Crystal  Symmetry  Case  Theory  Remark  Near-Fermi-level density of states (DOS, window half-width ≈ 0.4 eV) [states/eV per atom]
TaWS4  #187  substitutional Cl impurity at the S site (next to 3 Ta), x_Cl = 25%  DFT (PBE)  doubtful: the average over energy may be far from the value at the Fermi level itself, and can even change the other way  0.025